DFT results

With LDA on r²SCAN+rVV10 geometries, we obtain for a free-standing ZrO2 slab (parent phase: antipolar orthorhombic Pbca, orientation: (001), cation layers: 6) ((hkl) on the 10.1 × 5.3 × 5.1 Å cell, no adsorbates, 1 Ge replacing Zr per 53 Å² in-plane cell, dopants in the mid-film layers) (remark: not checked against measurements) a dopant solution energy (source: rutile GeO2, sink: monoclinic ZrO2) of 1.039 eV per Ge and an absolute change in vacuum-level offset upon doping of 0.13 eV.